Simulation summary

According to r2SCAN+rVV10, K1 Pb1 Rb1 S2 (No. 12) has a ΔE_hull of 92 meV/atom, a cohesive energy of 3.19 eV atom⁻¹, a mass density of 3.49 g/cm3 and a formation energy with SOC of -0.959 eV atom⁻¹. According to r2SCAN+U, Co1 Cu1 Mg6 O8 (No. 123) has a J_s of 0.16 T and a Fermi-level spin polarization of 87 %.